Calculated properties

| formula | symmetry | case | theory | remark | E_vac − E_VBM [eV] | measured |
|---|---|---|---|---|---|---|
| ordered PbSe0.5Te0.5 | R-3m | (11-20) face, film 4.5 angstroms in thickness | HSEsol | - | 5.30 | - |
| AlGaNAs | P3m1 | (11-20) face, film 5.3 angstroms in thickness | LDA | - | 5.17 | - |
| HfZrS4 | C2/m | sheet, 1 layer | vdW-DF2 | - | 6.60 | - |
| Sc3Sb5Te12 | - | 2D slab | PBE | doubtful | 5.09 | - |
| PbSnSe2 | P4/nmm | (100) surface, 4.3 Å film | LDA | - | 4.99 | - |
| ordered Mg0.75Zn0.25O | P4/mmm | (1 1 0) face, film 6.4 angstroms in thickness | HSE06 | - | 5.93 | - |
| RbO | Immm | (1 0 0) face, film 4.2 angstroms in thickness | WC | - | 1.91 | - |
| CaHCl | P63/mmc | (11-20) face, film 5.8 angstroms in thickness | PBE+D3(BJ) | - | 4.57 | - |
| ordered CdS0.5Se0.5 | R-3m | (11-20) face, film 8.0 angstroms in thickness | optB86b-vdW | - | 5.34 | - |
| AlGa2P2As | P3m1 | (11-20) face, film 3.9 angstroms in thickness | PBEsol | - | 5.61 | - |
| TaNbO5 | Cm | (010) surface, 3.8 Å film | PBE | - | 6.70 | - |
| chalcopyrite TlCuSe2 | - | (1 1 0) face, film 4.1 angstroms in thickness | HSE06 | - | 5.39 | - |
| zircon-type BNbO4 | - | (1 1 0) face, film 8.9 angstroms in thickness | PBE | - | 7.87 | - |
| 1T-PtSSe | - | 2D slab, 2-layer stack | PBE+D3(BJ) | doubtful | 5.67 | - |
| rucklidgeite (PbBi2Te4) | R-3m | sheet, 1 layer | LAK | - | 5.44 | - |
| M'-TaYO4 | P2/c | (0 1 0) face, film 5.5 angstroms in thickness | PBE | - | 7.63 | - |
| molybdite (MoO3) | - | 2D slab, 2-layer stack | r²SCAN | - | 8.84 | MoO3 (Pnma): ionisation energy = 9.5 eV |
| YLaO3 | - | (010) surface slab, ~8 Å thick, indexed on the ordered crystal's axes, outermost La replaced by Sc | WC | - | 4.74 | - |
| C | - | point defect Si_C in a sheet, 1 of 32 replaced | SCAN | doubtful | 4.48 | - |
| CaF2 | Fm-3m | (111) surface, 15.7 Å film | r²SCAN+D4 | - | 8.52 | CaF2 (Fm-3m): ionisation energy = 11.96 eV (printed as work function, counted from valence band top) |
| β-PtI2 | P21/c | (001) surface, 10.0 Å film | LDA | - | 5.74 | - |
| SrHfO3 | Pnma | (001) surface, 11.5 Å film | PBEsol | - | 5.83 | - |
| AuAg3S2 | R32 | (0001) face, film 11.0 angstroms in thickness | LDA | - | 5.86 | - |
| TiSc2SiO7 | Cm | (0 1 0) face, film 4.3 angstroms in thickness | PBE | - | 5.30 | - |